Computed values

Y3P2Se [Immm] | DFT (r2SCAN) | EFG tensor eigenvalue Vzz for P: 0.60 ×10²¹ V/m² | P-site field-gradient asymmetry parameter: 0.50 | EFG tensor eigenvalue Vzz for Se: -2.44 ×10²¹ V/m² | Se-site field-gradient asymmetry parameter: 0.05